## rhenium cobalt silicide Re$_{6}$Co$_{16}$Si$_{7}$ (No. 225)
r2SCAN results
remark: the magnetic order is undecided
largest atomic moment: 1.29 μB
magnetisation: 0.58 T
size of the spin polarisation at Fermi level: 62 %

## sodium molybdenum oxide NaMoO$_{2}$ (No. 166)
r2SCAN results
largest atomic moment: 0.76 μB
magnetisation: 0.00 T
size of the spin polarisation at Fermi level: 0.0 %
lead of parallel spins over the best other order: -29 meV per magnetic atom